Simulation summary

Task: estimate the ωB97M-V/SMD//B3LYP-D4 result for Si–O bond hydrolysis of SiH₃-OH in water (3 additional explicit water molecules, pure water, direct pathway without an adduct, not the lowest path found) (remark: this method missed its lab check).
Answer: Gibbs free energy barrier at 25 °C (largest rise from the reactants or any preceding minimum) 96.7 kJ mol⁻¹

Task: estimate the r²SCAN-D4/SMD//B3LYP-D4 result for the breaking of the Ge-O bond in a cluster model of SiGe oxide, Ge(OH)F₂-OSiH₃, on reaction with HCl in the aqueous phase (microsolvated by 3 additional H2O, c(preassociated etchant) = 1 mol/L, competing associative path, not the lowest path found) (remark: this method missed its lab check).
Answer: Gibbs free energy barrier at 25 °C (largest rise from the reactants or any preceding minimum) 51.5 kJ mol⁻¹

Q: What does r²SCAN-D4/SMD//B3LYP-D4 give for aqueous-phase Br₂ oxidation of the Ge-H bond in the GeH(GeH₃)₂-H cluster model of Ge (3 extra explicit waters, c(etchant) = 1 mol/L, oxidation in one step) (remark: this method missed its lab check; rough, as its top isn't a saddle; ωB97M-V's barriers for Ge and SiGe are far above those from measured etch rates)?
A: The Gibbs free energy barrier at 25 °C (largest rise from the reactants or any preceding minimum) is 39.5 kJ mol⁻¹ and the log10 of the Eyring rate constant per bond (s⁻¹) at 25 °C and 1 M etchant is 5.9.

Task: estimate the ωB97M-V/SMD//B3LYP-D4 result for the aqueous cleavage of the Si-Br bond of Si(SiH3)3-Br (a cluster model of silicon after a halogen's etch) by water (4 further explicit waters, in pure water, an alternative to the lowest path found, direct path with no adduct) (remark: this method missed its lab check; rough, as a constrained structure stands in for a saddle).
Answer: Gibbs free energy barrier at 25 °C (largest rise from the reactants or any preceding minimum) 33.4 kJ mol⁻¹